Calculated properties

MoHf$_{6}$Si (Pm$\bar{3}$); DFT (PBEsol); min. optical phonon freq. at Γ (imag. as negative) -54.30 cm⁻¹